Calculated properties

monoclinic ScSbSeTe₂ [Cm, No. 8] / DFT-PBEsol / hole conductivity effective mass (directional harmonic mean): 0.240 m₀
rhombohedral ordered LiTa₀.₅Nb₀.₅O₃ [R3, No. 146] / revPBE / hole conductivity effective mass (directional harmonic mean): 1.978 m₀
rhombohedral PbZnTe₂ [R3m, No. 160] / rev-vdW-DF2 / hole conductivity effective mass (directional harmonic mean): 0.384 m₀
cubic ordered Sn₀.₅Si₀.₅O₂ [F-43m, No. 216] / PBEsol+U (remark: doubtful) / hole conductivity effective mass (directional harmonic mean): 2.526 m₀
ordered PtSe₀.₂₅S₁.₇₅, isolated sheet / DFT-PBE / hole conductivity effective mass (directional harmonic mean): 0.766 m₀
InF3 [Pnma] / DFT-PBEsol (remark: doubtful) / hole conductivity effective mass (directional harmonic mean): 4.808 m₀
tetragonal Ge₂SnTiO₆ [P4/mmm, No. 123] / DFT-PBE / hole conductivity effective mass (directional harmonic mean): 1.357 m₀
monoclinic Hg₂ZnTe₃ [C2, No. 5], +2% biaxial strain parallel to (001), zero out-of-plane strain / RPBE+D3 (remark: doubtful) / hole conductivity effective mass (directional harmonic mean): 0.555 m₀
low-temperature Li₃AsO₄, uniaxially strained by -1.2% along [001] / DFT-PBEsol (remark: doubtful) / hole conductivity effective mass (directional harmonic mean): 2.804 m₀
ferroelectric LiTaO₃, uniaxially strained by -1% along [11-20] / DFT (LDA) (remark: doubtful) / hole conductivity effective mass (directional harmonic mean): 2.224 m₀
CaSrHf2O6 [Amm2] / DFT-PBEsol (remark: doubtful) / hole conductivity effective mass (directional harmonic mean): 1.553 m₀
monoclinic AlB₂N₃ [Cm, No. 8], +2.4% biaxial strain parallel to (001), zero out-of-plane strain / MS2 / hole conductivity effective mass (directional harmonic mean): 1.088 m₀
Sb₂SeTe₂, isolated sheet, uniaxial strain εxx = +2%, x ∥ shortest lattice vector / DFT-PBE / hole conductivity effective mass (directional harmonic mean): 0.527 m₀ / E_strain: 2.267 meV atom⁻¹ / uniaxial stress as force per unit width (positive for tension): 1.181 N/m
SrPbTi2O6 [P4/mmm], +1.5% biaxial strain in the (001) plane / DFT (r2SCAN) (remark: doubtful) / hole conductivity effective mass (directional harmonic mean): 1.619 m₀
cubic Li₂O [Pn-3m, No. 224] / WC / hole conductivity effective mass (directional harmonic mean): 2.045 m₀
Mg2Pb3S4Se [Imm2], +1% biaxial strain in the (001) plane / rev-vdW-DF2 / hole conductivity effective mass (directional harmonic mean): 0.403 m₀